First-principles data

Sb2TeSe4 in C2/m by HSE06+D3(BJ) → E_f -0.1 eV atom⁻¹
(110)-oriented InBN2 surface in I-42d, 7.9 Å slab by HSEsol → valence band maximum below the vacuum level 5.6 eV
Mg3MnN3 in Cmcm, O_N (6-fold site), substituted fraction x = 1/12 by hybrid DFT (HSE06) → substitution energy E_sub -2.8 eV
(100)-oriented MgY2Cu2 surface in P4/mbm, 11.4 Å slab by DFT (LDA) → work function 3.4 eV
(11-20)-oriented In3GaAsSb3 surface in R3m, 8.9 Å slab by hybrid DFT (HSE06) (remark: doubtful: it includes the strain energy of another functional's geometry) → surface energy per unit area 0.4 J m⁻²
Fe2Ru3Co4Ni in Pm by DFT-PBEsol → net magnetization 1.0 μB per atom
thortveitite-type In2Ge2O7 in C2/m, Cr_In, substituted fraction x = 1/6 by r²SCAN+rVV10 → total spin magnetic moment of the cell 3 Bohr magnetons, largest local spin magnetic moment μ_spin 2.567 Bohr magnetons
RhZnSb in F-43m by PET-OMat-S (machine-learned potential) → average volume per atom 19 Å³/atom